{"formula": "Si-site vacancy in the interface region of Al₂O₃ on a 4H-SiC(0001) substrate", "case": "C-coordinated site (CN = 4) in 4H-SiC, d = 1.4 Å from interface 2, (0001̄) C face in contact with Al₂O₃", "xc": "HISS", "remark": "one site in one model; the defect moves or rebonds away from this site; includes a wider rearrangement of the stack; not converged with the cell's size; the same calculation in HSE06 missed its lab check", "effective correlation energy U (charge +1) [eV]": -0.24}
{"formula": "hafnium(IV) carbide", "sg": "Fm3̄m, cubic", "case": "Fe solute, rich limits from the elemental reference phases or the onset of spontaneous vacancy formation, neglecting secondary compound phases", "xc": "optB86b-vdW on r2SCAN geometries", "remark": "the same calculation in r2SCAN missed its lab check", "equilibrium activation energy of diffusion by C vacancies, from its most stable site (Hf-rich) [eV]": 2.31, "equilibrium activation energy of diffusion by C vacancies, from its most stable site (C-rich) [eV]": 6.56}
{"formula": "amorphous In-Ga-Zn oxide (In:Ga:Zn = 4:2:3)", "case": "In atom (bonded to 5 O; 3.46 Å from the defect) at an O vacancy (charge 0; the missing O was bonded to 2 In and 1 Zn; nearest metals In at 1.8 Å, Zn at 2.0 Å, In at 2.1 Å, In at 3.5 Å and Ga at 3.5 Å)", "xc": "LAK on r2SCAN geometries", "remark": "such values missed their lab check, which had only other elements; a learned potential made the glass", "quadrupole coupling C_Q of ¹¹⁵In [MHz]": 259}
{"formula": "reconstructed clean monoclinic HfO₂(001) after O → 2 Br replacement at a density of 0.9 per nm²", "case": "recoil ejection of Br from the surface, outermost Br atom with 1 Br-Hf bond to the surface, 6.005 eV recoil along the outward surface normal, 1.06 nm² cell, 0 K, single trajectory", "xc": "r2SCAN molecular dynamics", "remark": "the fragment may still share charge with the slab where its flight was stopped", "force pulling the Br back (at 138.26 fs) [eV/Å]": 0.42}
{"formula": "the product complex of the gas-phase abstraction RhF6 + SiCl3 → RhF5 + SiCl3F", "case": "triplet", "xc": "PBE0-D3(BJ)//ωB97X-D3(BJ)", "remark": "not checked against measurements", "enthalpy at 298 K relative to the separated reactants [kJ/mol]": -491.7}
{"formula": "antipolar orthorhombic (Pbca) HfO₂ co-doped with 3.12 cat.% Ca and 3.12 cat.% W", "case": "no applied stress, one SQS realization with cell contents Hf₃₀CaWO₆₄", "xc": "HSE06 on r2SCAN+rVV10 geometries", "remark": "not checked against measurements", "computed band gap (counting any defect levels) [eV]": 3.89}
{"formula": "corundum (aluminum(III) oxide)", "case": "Be dopant on an Al site (Be_Al), spin magnetic moments of 2 and 1 μB in charge states +1 and 0, respectively", "xc": "HISS", "remark": "such values missed their lab check", "emission width at 0 K (electron capture at charge +1) [eV]": 0.80}
{"formula": "In-Ga-Zn oxide (amorphous, 3:1:1 metal atomic ratio)", "case": "In atom (neighbours O at 2.10, 2.16, 2.21, 2.33 and 2.41 Å; H at 1.93 Å; nearest metal Zn at 2.85 Å; 1.93 Å from the defect) at an O vacancy holding one H (charge 0; as H on metal; the missing O was bonded to 2 In and 1 Zn; nearest metals In at 1.9 Å, Zn at 2.0 Å, In at 2.5 Å, Ga at 3.3 Å and In at 3.5 Å)", "xc": "r2SCAN meta-GGA", "remark": "a learned potential made the glass; it may ionize in a larger cell; this form is never the stable one in HSE06", "net s spin on the atom (in its PAW sphere) [electrons]": 0.007, "net p spin on the atom (in its PAW sphere) [electrons]": 0.007, "net d spin on the atom (in its PAW sphere) [electrons]": 0.004}
{"formula": "β-Ga₂O₃ film (C2/m phase, (100) orientation, free-standing, 6 cation layers)", "case": "indexed on a 12.2 × 3.0 × 5.8 Å cell, 2×1 cell, bare, doped with 2 N for O and 1 O vacancy per 35 Å² cell, dopants in the second cation layer", "xc": "r2SCAN+rVV10", "remark": "not checked against measurements", "mean change on doping in the bond vectors of cation layer 1 (counted from the face near the dopants) [Å]": 0.14, "mean change on doping in the bond vectors of cation layer 2 (counted from the face near the dopants) [Å]": 0.64, "mean change on doping in the bond vectors of cation layer 3 (counted from the face near the dopants) [Å]": 0.09, "mean change on doping in the bond vectors of cation layer 4 (counted from the face near the dopants) [Å]": 0.03, "mean change on doping in the bond vectors of cation layer 5 (counted from the face near the dopants) [Å]": 0.01, "mean change on doping in the bond vectors of cation layer 6 (counted from the face near the dopants) [Å]": 0.00}
{"formula": "the gas-phase silylation Ti(CH3)Cl3 + SiH2Cl2 → Ti(SiHCl2)(CH3)Cl2 + HCl", "xc": "CCSD(T)//ωB97X-D3(BJ)", "remark": "not checked against measurements", "reaction enthalpy at 298 K [kJ/mol]": 184.8}
{"formula": "CH3CH(CH3)OH adsorbed on Mo(110) precovered with 1.7 C6H6 per nm²", "case": "1.75 nm² cell", "xc": "optB88-vdW//rev-vdW-DF2", "remark": "the same calculation in rev-vdW-DF2 missed its lab check on clean surfaces", "adsorption energy (negative if bound) [eV]": -0.93}
{"formula": "O vacancy with added NH near the interface of SiO2 on the polar faces of GaN", "case": "0.7 Å from the Ga-face GaN (0001) interface (interface 1) into the amorphous SiO₂", "xc": "HISS", "remark": "one site in one model; not checked against measurements", "binding energy (positive if bound) relative to a free NH radical (charge +2 before and after) [eV]": 2.90, "binding energy (positive if bound) relative to a free NH radical (charge +1 before and after) [eV]": 5.06, "binding energy (positive if bound) relative to a free NH radical (charge 0 before and after) [eV]": 6.37, "binding energy (positive if bound) relative to a free NH radical (Fermi level at the VBM of GaN) [eV]": 2.90, "binding energy (positive if bound) relative to a free NH radical (Fermi level at mid-gap of GaN) [eV]": 5.97, "binding energy (positive if bound) relative to a free NH radical (Fermi level at the CBM of GaN) [eV]": 6.19}
{"formula": "amorphous oxide of In and Zn in the atomic ratio 1:5", "case": "O atom (of those within 4 Å) whose 1s level changes most at an O vacancy (charge 0)", "xc": "r2SCAN with half a core hole", "remark": "such values missed their lab check; a learned potential made the glass; some sites may ionize in a larger cell; some sites include a lasting rearrangement of the glass", "onset of the O K-edge absorption (where the cross-section reaches 0.25 Mb, with 1 eV broadening, calibrated to ZnO's measured peak, mean over 24 sites) [eV]": 531.27, "onset of the O K-edge absorption (where the cross-section reaches 0.25 Mb, with 1 eV broadening, calibrated to ZnO's measured peak, lowest of 24 sites) [eV]": 530.08, "onset of the O K-edge absorption (where the cross-section reaches 0.25 Mb, with 1 eV broadening, calibrated to ZnO's measured peak, highest of 24 sites) [eV]": 531.89, "scatter (1σ) of the onset of the O K-edge absorption (over 24 sites) [eV]": 0.47, "onset of the O K-edge absorption (where the cross-section reaches 0.25 Mb, with 1 eV broadening, calibrated to ZnO's measured peak, mean over the 9 sites where it's bonded to 1 In and 3 Zn) [eV]": 531.24, "onset of the O K-edge absorption (where the cross-section reaches 0.25 Mb, with 1 eV broadening, calibrated to ZnO's measured peak, mean over the 8 sites where it's bonded to 4 Zn) [eV]": 531.51}
{"formula": "Br-adsorbed Rh(111) (θ = 1.3 Br/nm², initially adsorbate-free surface)", "case": "removal of one surface atom as Rh(g), surface unit cell of 0.75 nm²", "xc": "RPBE//r2SCAN+rVV10", "remark": "not checked against measurements; an upper bound; its electronic state is in doubt; r2SCAN+rVV10's magnetism here may be an artefact", "removal energy (at the easiest site found, with any ligands taken from the surface) [eV]": 5.97}
{"formula": "elemental silicon", "case": "complex of substitutional Se and Ni in an interstitial position (Se_Si–Niᵢ), charge +1, spin 1/2, about Cs symmetry, nucleus: Si with 4 Si at 2.35 to 2.36 Å, 9.17 Å from the atom with the most spin", "xc": "DD-PBE0 on HSE06 geometries", "remark": "probably depends on the cell's size; the isotropic part lacks core polarization", "isotropic ²⁹Si hyperfine coupling a [MHz]": -17.5, "axial ²⁹Si hyperfine coupling b (A∥ = a + 2b) [MHz]": -1.00}
{"formula": "initially bare Ru(10-10), after adsorbing 13.1 Br per nm²", "case": "0.92 nm² cell", "xc": "r2SCAN+rVV10", "remark": "a rebuilt layer, which a real surface needn't reach; r2SCAN+rVV10's magnetism here may be an artefact; this method missed its lab check on level shifts", "work function [eV]": 6.12, "change in work function from the unmodified surface [eV]": 1.26}